First-principles data

The (021) surface of Ca3YO4 (Cmmm) was studied in DFT-r2SCAN, where its γ_surf equals 0.68 J/m².

Within r²SCAN+rVV10, the (010) surface of Mg2InSbTe2 (Pmn21) is found to have a γ_surf of 0.45 J/m².

Within DFT-r2SCAN, the (110) surface plane of Sr3WO6 (P2_1/c, monoclinic) is found to have a γ_surf of 0.99 J/m².

Within DFT-r2SCAN, the (310) surface plane of Mn3Ni2Zn (C2/m, monoclinic) is found to have a γ_surf of 1.64 J/m².